DFT results

Crystal	Space group	Case	Functional	Remark	Result
amorphous indium-gallium oxide (1:5 In:Ga)	-	Ga atom (bonded to 4 O; 2.43 Å from the defect) at an O vacancy holding two H (charge +2; as one H on metal and a hydroxyl; the missing O was bonded to 1 In and 3 Ga; nearest metals Ga at 1.9 Å, Ga at 2.2 Å, Ga at 2.3 Å, In at 2.5 Å and Ga at 3.6 Å)	HSE06 on r2SCAN geometries	such values missed their lab check; a learned potential made the glass	quadrupole interaction constant C_Q of the ⁷¹Ga nucleus -21.4 MHz
Cu2Al3	P-3m1	jump of one host Cu atom into a neighboring Cu vacancy, 2.85 Å jump with fractional vector 0.33, 0.67, 0.32	DFT (r2SCAN)	not checked against measurements; another atom leaves its site on the way; the jump passes through an intermediate minimum	saddle-point energy relative to the initial state 2.37 eV
isolated TiO2(101) slab of 4 cation layers cleaved from bulk anatase (I41/amd)	-	2×1 lateral supercell (A = 39 Å²), top and bottom surfaces each carrying 5 H2O	one-shot HSE06 on r2SCAN+rVV10 orbitals and geometries	not checked against measurements; these methods wrongly put other TiO2 phases below rutile	total energy minus the energies of bulk rutile (P42/mnm) and isolated H2O at 0 K -306.8 meV per cation; energy of the parent bulk crystal relative to bulk rutile (P42/mnm) -90.5 meV per cation
rutile cell of 8 TiO2 formula units in which 2 Al and 2 Ta occupy Ti sites	-	lowest arrangement found, stress-free, space group Imma	DFT (PBEsol)	not checked against measurements	frequency of the lowest optical mode at Γ in the 24-atom cell without LO-TO splitting 54 1/cm; frequency of the highest zone-center optical mode (24 atoms per cell, no LO/TO splitting) 846 1/cm
amorphous In-Ga-Zn-O (In:Ga:Zn = 2:1:3)	-	O atom (bonded to 1 Ga and 2 Zn; to 1 Ga and 3 Zn without the defect; 1.47 Å from the defect) at interstitial H (charge +1; as a hydroxyl; nearest metals Zn at 2.3 Å, Zn at 2.3 Å, Zn at 2.7 Å, Zn at 2.7 Å and Ga at 2.8 Å)	HSE06 on r2SCAN geometries	such values missed their lab check; a learned potential made the glass	electric quadrupole coupling constant C_Q of the O-17 nucleus 4.44 MHz
InSb	-	N interstitial (N_i)	r2SCAN+rVV10	-	QTAIM charge of the N atom with the defect in the +1 charge state -1.40 e; QTAIM charge of the N atom with the defect in the 0 charge state -1.41 e
reaction CH3C* + O* → CH2C* + OH* on the Mo(110) surface	-	-	harmonic transition-state theory on RPBE//rev-vdW-DF2	-	log10 of the forward reaction rate per site in s⁻¹ at unit coverages and 200 °C -4.9; log10 of the forward reaction rate per site in s⁻¹ at unit coverages and 300 °C -1.9; log10 of the forward reaction rate per site in s⁻¹ at unit coverages and 400 °C 0.2; log10 of the reverse rate constant in s⁻¹ at 300 °C, per site at unit coverages 8.9
wurtzite Ga0.75Sc0.25N with In on 2.08% of the cation sites	-	stress-free, one quasi-random Ga35Sc12InN48 cell	DFT (PBEsol)	not checked against measurements	longitudinal sound velocity v33^D 7.11 km/s
Cu	Fm-3m	under (111)[11-2] shear, all other stress components relaxed	DFT (r2SCAN)	-	shear component of the Cauchy stress at an imposed shear strain of 15.8% 2.29 GPa; shear component of the Cauchy stress at an imposed shear strain of 17.5% 2.18 GPa
amorphous InGaZnO4 of low density (4.75 g/cm³)	-	In atom (with a share of the trapped electrons; neighbours O at 2.03, 2.11 and 2.18 Å; nearest metal In at 2.72 Å; 3.72 Å from the defect) at interstitial H (charge -1; as a hydroxyl; nearest metals Zn at 2.6 Å, Zn at 2.6 Å, In at 2.7 Å, Ga at 2.8 Å and Ga at 3.1 Å)	HSE06 on r2SCAN geometries	such values missed their lab check, which had only other elements; a learned potential made the glass; metals trap two of the electrons, and in HSE06 such forms are almost never as stable as charge +1	C_Q(¹¹⁵In) -349 MHz; EFG tensor asymmetry 0.22
InMe3 adsorbed on bare monoclinic HfO2(001)	-	coverage 0.95 × 10¹⁴ cm⁻², molecular state	r2SCAN+rVV10	not checked against measurements; the surface is metastable, as it has a lower form	E_ads (negative for stable adsorption) -1.69 eV
gas-phase DEA reaction SO2I2 + e⁻ → SOI2 + O⁻	-	-	CCSD(T)//ωB97X-D3(BJ)	not checked against measurements	thermodynamic threshold energy at 0 K 2.56 eV
GaN	-	H interstitial (H_i)	r2SCAN with HSE06 band edges	-	max. stable charge state q 1 e; lowest thermodynamically stable charge state -1 e
reaction Ru(acac)3(g) → Ru(s) + 15/4 C2H4(g) + 6 CO(g) + 3/2 CH4(g)	-	acac: acetylacetonate	ωB97M(2) with measured sublimation enthalpies	the same calculation in ωB97M-V missed its lab check	enthalpy of reaction at 298 K 5.29 eV
the gas-phase dissociative ionization e⁻ + AlH2(NEtMe) → AlH2⁺ + NEtMe + 2 e⁻	-	-	r2SCAN-D4//ωB97X-D3(BJ)	not checked against measurements	thermodynamic threshold energy at 0 K 11.01 eV
gas-phase dissociative electron attachment e⁻ + PMe2(NHMe) → PMe2⁻ + NHMe	-	-	PBE0-D3(BJ)//ωB97X-D3(BJ)	not checked against measurements	thermodynamic threshold energy at 0 K 2.58 eV